Calculated properties

AlN (#186), cleavage fracture on a (10$\bar{1}$0) plane decorated with Be_Al substitutional defects, wurtzite phase, Be areal density 1.62 nm⁻², i.e. 1 per 4 in-plane primitive cells, no net charge, cleavage between atomic layers separated by 1.79 Å, mixed Al/N termination on each side / DFT (r2SCAN) (remark: not checked against measurements; may depend on the slab's thickness) / change in relaxed cleavage energy per beryllium atom (energy of segregation from the crystal to the cleaved surface, negative means embrittlement): -2.01 eV / relative shift of the relaxed separation work from the pure-crystal value: -10.8 % / ideal work of separation to form two relaxed surfaces: 4.32 J m⁻²